Simulation summary

LC-ωPBE-D3(BJ)/SMD//B3LYP-D4 gives Si–Si oxidation in Si(OH)3–SiH(SiH3)2 (Si cluster model) by CH3COOOH(aq) (3 further explicit waters, etchant at 1 mol/L, multistep oxidation) (remark: this method missed its lab check) a Gibbs energy of the reactant complex relative to the separated reactants (25 °C) of 13.2 kJ/mol, a Gibbs energy of the first transition state relative to the separated reactants (Si-O forms and H transfer, 25 °C) of 68.1 kJ/mol, a Gibbs energy of the first intermediate relative to the separated reactants (adduct, 25 °C) of 66.7 kJ/mol, a Gibbs energy of the second intermediate relative to the separated reactants (adduct, 25 °C) of 48.1 kJ/mol, a Gibbs energy of the third transition state relative to the separated reactants (Si-O forms, Si-Si breaks, O-O breaks and H transfer, 25 °C) of 84.4 kJ/mol and a Gibbs energy of the product complex relative to the separated reactants (25 °C) of -509.7 kJ/mol.